First-principles data

## the aqueous oxidation of the Si-Ge bond of SiH(GeH3)(OH)-GeH3 (a cluster model of SiGe) by H2SO5, 3 further explicit waters, etchant at 1 mol/L, its parts already together, multistep oxidation
ωB97M-V/SMD//B3LYP-D4 results
remark: this method missed its lab check; probably too high, as this functional overestimates saddles with a long O-O bond; ωB97M-V's barriers for Ge and SiGe are far above those from measured etch rates
overall free-energy barrier ΔG‡ (25 °C, largest climb from the reactants or any earlier minimum): 93.2 kJ mol⁻¹
log10 of the per-bond transition state theory rate in s⁻¹ at 25 °C with 1 M preformed etchant complex: -3.5

## zinc-blende BN, defect pair of a C dopant on a N site and a Be dopant on a B site (C_N–Be_B), energetically preferred configuration in each charge state
DD-r²SCAN results
remark: the pair may not be bound; not checked against measurements
diagonal component of the isotropic elastic dipole tensor, P11 = P22 = P33 (charge state -2, EF at VBM, positive for lattice expansion): 14.0 eV

## bixbyite In2O3(111) with a bridging hydroxyl coverage of 3.4 OH/nm², reaction OH* + HCOOH → O2CH* + H2O (surface group's replacement), 1.78 nm² surface cell
ωB97M-V//r²SCAN+rVV10 results
remark: not checked against measurements; the product isn't quite the equation's
energy of reaction between isolated reactants and isolated products: -0.88 eV
E(adsorbed products) − E(separated reactants), before desorption: -1.57 eV
product desorption energy: 0.69 eV

## 3C-SiC, Si interstitial (Si_i), 3C polytype, charge 0, C2v symmetry, local vibrational mode: the 2nd highest of 4, mostly of atoms other than the defect's Si
DFT-r2SCAN results
remark: may lie within the host's longitudinal optical band
kinetic energy distribution (KED) fraction for one carbon atom in the vicinity of the defect: 0.37
mode KE fraction on one C (1.77 Å from defect Si): 0.36
fractional contribution to the mode kinetic energy from one Si neighbor 2.11 Å from the defect's Si: 0.07
fraction of the mode's kinetic energy localized on the defect's Si atom: 0.07

## gas-phase ion-pair formation e⁻ + Ni(OH)(dmamp) → Ni(dmamp)⁺ + OH⁻ + e⁻, dmamp: 1-dimethylamino-2-methyl-2-propoxo
B2GP-PLYP-D3(BJ)//ωB97X-D3(BJ) results
remark: not checked against measurements
thermochemical onset at 0 K: 8.82 eV

## interstitial H in amorphous SnO2, Fermi level at the conduction band minimum, against ½H2
DD-PBE0 results
remark: a learned potential made the glass; not checked against measurements
standard deviation across samples of the minimum formation energy over all sites, charge +1: 0.12 eV
inter-sample SD of ΔEf at the energetically preferred site in the -1 charge state (only the hydride included in the -1 state): 0.24 eV

## F occupying the oxygen site in underdense a-InGaZnO4 (ρ = 4.75 g cm⁻³), first shell of the O site before the defect is introduced: Ga at 1.83 Å, In at 2.10 and 2.21 Å
DFT-HSE06 results
remark: a learned potential made the glass; not checked against measurements; one site in one model
Fermi level, counted upwards from the conduction band minimum, at which the ion takes two electrons and parts into a neutral O vacancy and a distant ion (charge +1): 0.14 eV

## dissociation of adsorbed Al(CH3)3 into adsorbed Al(CH3)2 and adsorbed CH3 on Ru(10-15) bearing 1.8 acetylacetonate ligands per nm², 1.69 nm² cell, acac: acetylacetonate
optB88-vdW//rev-vdW-DF2 results
remark: the same calculation in rev-vdW-DF2 missed its lab check on clean surfaces' barriers
transition-state energy relative to the adsorbed reactant: 0.01 eV
TS energy vs. gas-phase reactant: -2.57 eV